Formula	Space group	Case	Theory	Remark	Result
monoclinic Ba2BiSbO6	-	(010)-oriented surface, slab thickness = 12.0 Å	r²SCAN+D4	-	electron affinity 3.0 eV
Ru4IrRh3Co2	C2	-	PBEsol	-	total magnetic moment per atom 0.2 μ_B/atom
Y6TaNbO14	C2/m	neutral oxygen vacancy defect (site 1 of 5), 44-atom supercell, elemental reference states	r2SCAN	-	defect formation energy 6.1 eV
Y2InSn2	P4/mbm	-	PET-OMat-S (machine-learned potential)	-	average volume per atom 27 A^3/atom
1T-TiTe2	P-3m1	Bi substituting for Ti, 1 in 9	r²SCAN+D3(BJ)	-	energy of substitution 2.8 eV
ScHfN	P3m1	(11-20) surface, 6.4 Å film	optB88-vdW	doubtful: it includes the strain energy of another functional's geometry	γ_surf 2.0 J m-2
HfV2O6	C2/m	(110)-oriented surface, slab thickness = 9.7 Å	PBEsol	-	total magnetic moment per atom 0.2 μ_B/atom
Ti2CuH2	I4/mmm	nickel-for-copper substitution, substituted fraction x = 1/5	r²SCAN+rVV10	-	energy of substitution -0.3 eV